We ran optB88-vdW//rev-vdW-DF2 on the elementary step SiH3Cl* → SiH3* + Cl* on the Cl-precovered (8.9 per nm²) Si-terminated Mo3Si(110) surface (lateral cell area: 1.35 nm²) (remark: not checked against measurements; the layer rearranges into a higher form than its reference, and a lower one may exist) and found that its reaction energy at infinite separation of the adsorbed species is 1.96 eV.

We ran r2SCAN on r2SCAN+rVV10 geometries on the reaction Si-O + HCl → Si-Cl + H-O of one molecule with one Si-O bond in SiOCN (amorphous, 11 at% H, model formula Si40O40N18C10H14) (3 typical bonds, averaged) (remark: the same calculation in r2SCAN+rVV10 missed its lab check on reaction energies; the glass is a bond-switching model; many such bonds gave no path; at some sites the attacked bond doesn't fully break) and found that its ΔE_r with respect to the isolated gas molecule and the empty glass host (exothermic if < 0) is 1.97 eV.

When the reaction HCOOH* → HCO* + OH* on Ru(10-15) precovered with 8.9 CO per nm² (1.35 nm² cell) is calculated with optB88-vdW//rev-vdW-DF2 (remark: not checked against measurements; the layer rearranges into a higher form than its reference, and a lower one may exist; the search may have missed a lower arrangement of the layer), the reaction energy at infinite separation of the adsorbed species is -0.14 eV.

When adsorbed SiI2N(CH3)2 splitting into adsorbed N(CH3)2 and SiI2 on tetragonal MoSi2(110) with Mo/Si termination is calculated with optB88-vdW//rev-vdW-DF2 (remark: not checked against measurements; an adsorbate has partly split), the reaction energy at infinite separation of the adsorbed species is 0.45 eV.

When the ligand transfer F* + Al(C2H5)3 → C2H5* + AlF(C2H5)2, which hands C2H5 to a top Al atom (originally bonded to 3 O and 3 F) on fluorine-passivated α-Al2O3(0001) with 15.3 fluorine atoms per nm² (A = 1.37 nm² per surface cell) is calculated with HSE06-D3(BJ)//r2SCAN+rVV10 (remark: not checked against measurements; a surface atom is also pulled from its site), the ΔE_rxn (separated reactants → adsorbed products, before desorption) is 0.17 eV.

We ran HSE06-D3(BJ)//r2SCAN+rVV10 on the reaction CH2* → CH* + H* (decomposition of an adsorbed fragment; the group's H moves to a surface Ge atom that is two bonds from its site) bridging the two atoms of one dimer (Ge and Ge) on otherwise clean Si(001)-2×1, with its top layer of Ge (2.36 nm² cell) (remark: not checked against measurements) and found that its reaction energy ΔE is 1.35 eV and its reaction energy (to the product, at the best site found) is 1.20 eV.

We ran RPBE//rev-vdW-DF2 on the transfer of one hydrogen atom from Si3H8* to the surface, leaving SiH3SiHSiH3*, on Cl-modified CoSi(100) (Co/Si-terminated, 8.5 preadsorbed Cl/nm²) (lateral cell area: 1.17 nm²) (remark: not checked against measurements; the surface itself rearranges; it may split as it lands; the layer rearranges into a higher form than its reference, and a lower one may exist) and found that its reaction energy at infinite separation of the adsorbed species is 1.88 eV.

When the reaction Co(tmeda)Cl* + Al(C2H5)3Cl* → Co(tmeda)(C2H5)Cl* + Al(C2H5)2Cl* on Al/Co-terminated CoAl(110) (tmeda: tetramethylethylenediamine) is calculated with RPBE//rev-vdW-DF2 (remark: this method puts whole depositions too far uphill; the program warned about an electronic state), the reaction energy at infinite separation of the adsorbed species is 0.16 eV.

We ran optB88-vdW//rev-vdW-DF2 on SiH3I(ads) → SiH3(ads) + I(ads) on HfSi(210) (Si termination, b < c < a setting) (remark: not checked against measurements) and found that its reaction energy at infinite separation of the adsorbed species is -0.26 eV.

When the reaction cyclo[C(CH2CH3)CH2CH2CH2CH]* → cyclo[C(CH2CH3)CH2CH2CHCH]* + H* on Rh(100) is calculated with r2SCAN+rVV10//rev-vdW-DF2 (remark: not checked against measurements), the reaction energy at infinite separation of the adsorbed species is -0.45 eV.

When surface decomposition of AlCl2F* to AlClF* + Cl* on the Al termination of NiAl(100) is calculated with optB88-vdW//rev-vdW-DF2 (remark: this method puts whole depositions too far uphill), the reaction energy at infinite separation of the adsorbed species is 0.01 eV.

We ran optB88-vdW//rev-vdW-DF2 on the CH3C(CH3)NCCH3* → CH3C(CH2)NCCH3* + H* step on the (101) face of Al/Cu-terminated θ-CuAl2 (remark: not checked against measurements) and found that its reaction energy at infinite separation of the adsorbed species is 0.11 eV.